elementary step RuF5* + B* → RuF4* + BF* on Ru(0001) by RPBE//rev-vdW-DF2 (remark: further bonds break past the saddle) => activation barrier with respect to the separately adsorbed reactants 0.68 eV
reaction Mo(C6H6)2* + O* → Mo(cyclo[CCHCHCHCHCH])(C6H6)* + OH* on Mo(110) by rev-vdW-DF2 (remark: this method missed its lab check) => activation barrier with respect to the separately adsorbed reactants 1.35 eV